First-principles data

| compound | space group | system | method | remark | result | observed |
|---|---|---|---|---|---|---|
| Si3C2Ge | Cmc21 | at 8 GPa | PBE+rVV10L | - | calculated energy band gap 0.0 eV | - |
| SnGe2SeTe2 | Imm2 | +2.4% biaxial strain in the (001) plane | PBE | - | longest Ge bond length in the first coordination shell 3.325 Å; (001) out-of-plane strain -1.614 % | - |
| ScTaO4 | C2/m | - | PBEsol | - | ΔEf -3.3 eV/atom | - |
| FeLa2O4 | No. 64 | - | r²SCAN | - | total magnetic moment per atom 0.0 μ_B/atom | - |
| ordered AlP0.5As0.5 | No. 166 | - | PBEsol | doubtful | Fermi-surface average of vF 7.983 10⁵ m/s | - |
| Al3PAsSb | P3m1 | - | PBE+D3 | - | hole effective mass (harmonic mean over directions) 0.246 m0; modulus of rigidity (Hill average) 38.12 GPa; E_VRH 95.72 GPa; single-crystal elastic constant C11 121.8 GPa; single-crystal elastic constant C12 38.74 GPa | - |
| CuMnF4 | No. 65 | on the lattice of MnFeF4 | RPBE | - | calculated energy band gap 0.0 eV | - |
| ordered Mg0.25Cd0.5Hg0.25Te | No. 8 | -1.2% uniaxial strain along [001] | PBEsol | - | average volume per atom 34 Å3/atom | - |
| K3NaMnCl6 | R-3c | spins alternating (0001) planes | LDA | - | maximum spin magnetic moment on a single atom 4.231 μ_B; energy relative to the FM-initialized state -2.46 meV per Mn atom | - |
| Sn3AgAu | No. 5 | +2.4% shear strain between [001] and [010] | WC | - | mean density of states in a window of roughly ±0.2 eV centred on EF 0.378 states/eV per atom; strain energy 0.604 meV per atom; stress in shear 0.350 GPa | - |
| cubic PdSe2 | - | - | PET-OMat-S (machine-learned potential) | - | modulus of rigidity (Hill average) 12.46 GPa; E_VRH 35.47 GPa; single-crystal elastic constant C11 87.53 GPa; single-crystal elastic constant C12 71.82 GPa; single-crystal elastic constant C44 16.98 GPa; νH 0.423 | - |
| Y3Mn8C6 | Fmmm | - | PBE | - | ΔEf -0.2 eV/atom | - |
| KF | No. 225 | - | GW (G0W0 from PBE) | - | calculated minimum direct band gap 9.829 eV | band gap 10.9 eV |
| ordered Ta0.5Nb0.5As0.5P0.5 | No. 25 | -1.5% biaxial strain in the (001) plane | revTPSS | - | calculated energy band gap 0.0 eV | - |
| Ga7Te10 | No. 155 | +2.4% uniaxial strain along [1-100], other dimensions held | r²SCAN | - | strain energy 1.832 meV per atom; uniaxial stress (+ tensile, − compressive) 0.823 GPa | - |
| Sn4V3Cu4 | No. 71 | - | PBE | - | maximum spin magnetic moment on a single atom 2.120 μ_B | - |